DFT results

[r2SCAN+rVV10] AlN(10-10) + 4.3 F/nm² (adsorbed on the bare surface), reaction 1/2 F2(g) → F(surface), 0.93 nm² supercell (remark: not checked against measurements; a rebuilt layer, which a real surface needn't reach): coverage-averaged reaction energy, 0 → this coverage = -4.27 eV, average ΔE of reaction over the coverage range from 2.2 per nm² to the present coverage = -4.47 eV
[RPBE//r2SCAN+rVV10] initially bare Si(100), with buckled dimers (p(2×2)), after adsorbing 16.9 F per nm², reaction 1/2 F2(g) → F(surface), 1.18 nm² cell (remark: r2SCAN+rVV10 missed its lab check on metals; a rebuilt layer, which a real surface needn't reach): coverage-averaged reaction energy, 0 → this coverage = -3.93 eV, average ΔE of reaction over the coverage range from 13.5 per nm² to the present coverage = -3.62 eV
[r2SCAN+rVV10] initially bare TiN(111), ending in Ti, after replacing 3.2 N per nm² by 3 Cl each, reaction N(surface) + 3 HCl(g) → 3 Cl(surface) + NH3(g), 0.93 nm² supercell (remark: not checked against measurements; r2SCAN+rVV10's magnetism here may be an artefact): coverage-averaged reaction energy, 0 → this coverage = -5.86 eV, average ΔE of reaction over the coverage range from 1.1 per nm² to the present coverage = -5.62 eV
[rev-vdW-DF2//r2SCAN+rVV10] 1L-MoS2 after adsorption of 8.6 O/nm², reaction H2O(g) → O(surface) + H2(g), 1.40 nm² supercell (remark: not checked against measurements; a rebuilt layer, which a real surface needn't reach): coverage-averaged reaction energy, 0 → this coverage = 1.25 eV
[rev-vdW-DF2//r2SCAN+rVV10] initially bare (110) surface of rutile TiO2 after exchanging 0.9 oxygen atoms per square nanometer for 2 bromine atoms apiece, reaction O(surface) + 2 HBr(g) → 2 Br(surface) + H2O(g), 1.15 nm² supercell (remark: not checked against measurements; a rebuilt layer, which a real surface needn't reach; sensitive to the slab's thickness): coverage-averaged reaction energy, 0 → this coverage = -1.15 eV
[RPBE//r2SCAN+rVV10] RuAl(110) + 16.0 Cl/nm² (adsorbed on the bare surface), reaction 1/2 Cl2(g) → Cl(surface), 1.00 nm² supercell (remark: r2SCAN+rVV10 missed its lab check; a rebuilt layer, which a real surface needn't reach; r2SCAN+rVV10's magnetism here may be an artefact): coverage-averaged reaction energy, 0 → this coverage = -1.31 eV, average ΔE of reaction over the coverage range from 12.0 per nm² to the present coverage = -0.84 eV
[RPBE//r2SCAN+rVV10] initially bare (110) surface of rutile SnO2 after exchanging 3.1 oxygen atoms per square nanometer for 2 chlorine atoms apiece, reaction O(surface) + Cl2(g) → 2 Cl(surface) + 1/2 O2(g), 1.29 nm² supercell (remark: not checked against measurements; sensitive to the slab's thickness): coverage-averaged reaction energy, 0 → this coverage = -0.56 eV
[rev-vdW-DF2//r2SCAN+rVV10] Cl-covered Mo(100) at a coverage of 7.6 Cl atoms/nm², starting from the clean surface, reaction HCl(g) → Cl(surface) + 1/2 H2(g), 0.79 nm² supercell (remark: r2SCAN+rVV10 missed its lab check; r2SCAN+rVV10's magnetism here may be an artefact): coverage-averaged reaction energy, 0 → this coverage = -2.16 eV
[rev-vdW-DF2//r2SCAN+rVV10] H-covered Al(100) at a coverage of 18.9 H atoms/nm², starting from the clean surface, reaction H(g) → H(surface), 1.27 nm² supercell (remark: r2SCAN+rVV10 missed its lab check): coverage-averaged reaction energy, 0 → this coverage = -2.40 eV
[r2SCAN+rVV10] Cl-covered Pd(110) at a coverage of 9.3 Cl atoms/nm², starting from the clean surface, reaction 1/2 Cl2(g) → Cl(surface), 0.86 nm² supercell (remark: this method missed its lab check; a rebuilt layer, which a real surface needn't reach; its electronic state is in doubt; r2SCAN+rVV10's magnetism here may be an artefact): coverage-averaged reaction energy, 0 → this coverage = -1.74 eV, average ΔE of reaction over the coverage range from 7.0 per nm² to the present coverage = -0.96 eV
[RPBE//r2SCAN+rVV10] initially bare β-Si3N4(10-10), after adsorbing 3.0 Cl per nm², reaction Cl(g) → Cl(surface), 1.32 nm² cell (remark: not checked against measurements; a rebuilt layer, which a real surface needn't reach): coverage-averaged reaction energy, 0 → this coverage = -4.15 eV
[HSE06//r2SCAN+rVV10] initially bare Si0.5Ge0.5(100), with buckled dimers (p(2×2)), after adsorbing 13.1 Br per nm², reaction 1/2 Br2(g) → Br(surface), 1.23 nm² cell (remark: r2SCAN+rVV10 missed its lab check on metals; a rebuilt layer, which a real surface needn't reach; one random arrangement of the alloy): coverage-averaged reaction energy, 0 → this coverage = -1.40 eV, average ΔE of reaction over the coverage range from 9.8 per nm² to the present coverage = -1.12 eV
[RPBE//r2SCAN+rVV10] initially bare Ru(0001), after adsorbing 5.3 Cl per nm², reaction 1/2 Cl2(g) → Cl(surface), 0.76 nm² cell (remark: r2SCAN+rVV10 missed its lab check): coverage-averaged reaction energy, 0 → this coverage = -2.05 eV, average ΔE of reaction over the coverage range from 4.0 per nm² to the present coverage = -2.12 eV
[HSE06//r2SCAN+rVV10] F/Ge(100), coverage 12.5 F nm⁻², adsorbed on the clean p(2×2) buckled-dimer reconstruction, reaction F(g) → F(surface), 1.28 nm² supercell (remark: r2SCAN+rVV10 missed its lab check on metals; a rebuilt layer, which a real surface needn't reach): coverage-averaged reaction energy, 0 → this coverage = -4.20 eV
[r2SCAN+rVV10] I-covered Ag(111) at a coverage of 6.9 I atoms/nm², starting from the clean surface, reaction I(g) → I(surface), 0.86 nm² supercell (remark: this method missed its lab check; a rebuilt layer, which a real surface needn't reach): coverage-averaged reaction energy, 0 → this coverage = -2.45 eV
[rev-vdW-DF2//r2SCAN+rVV10] I-covered Cu(111) at a coverage of 9.1 I atoms/nm², starting from the clean surface, reaction I(g) → I(surface), 0.66 nm² supercell (remark: r2SCAN+rVV10 missed its lab check; a rebuilt layer, which a real surface needn't reach): coverage-averaged reaction energy, 0 → this coverage = -2.25 eV
[HSE06//r2SCAN+rVV10] initially bare GaN(10-10) after substitution of 3.0 N per nm², each by 3 Cl, reaction N(surface) + 3 HCl(g) → 3 Cl(surface) + NH3(g), 0.99 nm² supercell (remark: not checked against measurements; a rebuilt layer, which a real surface needn't reach): coverage-averaged reaction energy, 0 → this coverage = -3.38 eV, average ΔE of reaction over the coverage range from 2.0 per nm² to the present coverage = -2.38 eV
[RPBE//r2SCAN+rVV10] initially bare (111)-oriented bixbyite In2O3 after a surface uptake of 20.3 × 10¹⁴ H atoms/cm², reaction H(g) → H(surface), 1.78 nm² supercell (remark: not checked against measurements; a rebuilt layer, which a real surface needn't reach; electrons probably enter the slab's conduction band, so it's sensitive to the cell and method): coverage-averaged reaction energy, 0 → this coverage = -2.27 eV
[rev-vdW-DF2//r2SCAN+rVV10] hydroxylated monoclinic HfO2(-111) with 2.3 terminal and 2.3 bridging OH per nm², after adsorption of 1.5 HCl per nm², reaction HCl(g) → HCl(surface, split or whole), 1.31 nm² supercell (remark: not checked against measurements): coverage-averaged reaction energy, 0 → this coverage = -1.68 eV, average ΔE of reaction over the coverage range from 0.8 per nm² to the present coverage = -1.64 eV
[(RPA+rSE)@PBEsol//r2SCAN+rVV10] initially bare bixbyite Y2O3(111), after adsorbing 4.6 HCl per nm², reaction HCl(g) → HCl(surface, split or whole), 1.94 nm² cell (remark: not checked against measurements; a rebuilt layer, which a real surface needn't reach; rSE may overbind here): coverage-averaged reaction energy, 0 → this coverage = -2.43 eV
[RPBE//r2SCAN+rVV10] initially bare Ni(111), after adsorbing 19.2 H per nm², reaction 1/2 H2(g) → H(surface), 0.62 nm² cell (remark: r2SCAN+rVV10 missed its lab check; its electronic state is in doubt): coverage-averaged reaction energy, 0 → this coverage = -0.32 eV, average ΔE of reaction over the coverage range from 14.4 per nm² to the present coverage = -0.30 eV
[r2SCAN+rVV10] α-quartz SiO2(0001) with an initial geminal silanol density of 9.7 OH nm⁻², following HCl adsorption at 2.8 nm⁻², reaction HCl(g) → HCl(surface, split or whole), 1.44 nm² supercell (remark: not checked against measurements): coverage-averaged reaction energy, 0 → this coverage = -0.31 eV, average ΔE of reaction over the coverage range from 1.4 per nm² to the present coverage = -0.31 eV
[rev-vdW-DF2//r2SCAN+rVV10] Br-covered Ir(111) at a coverage of 1.3 Br atoms/nm², starting from the clean surface, reaction 1/2 Br2(g) → Br(surface), 0.76 nm² supercell (remark: r2SCAN+rVV10 missed its lab check): coverage-averaged reaction energy, 0 → this coverage = -1.81 eV
[r2SCAN+rVV10] wurtzite ZnO(0001) slab prefluorinated with 5.6 bridge-site F/nm² and then modified by substituting 2 F for each of 0.9 O/nm², reaction O(surface) + F2(g) → 2 F(surface) + 1/2 O2(g), 1.08 nm² supercell (remark: not checked against measurements; a rebuilt layer, which a real surface needn't reach; the polar slab has an unscreened field): coverage-averaged reaction energy, 0 → this coverage = -5.10 eV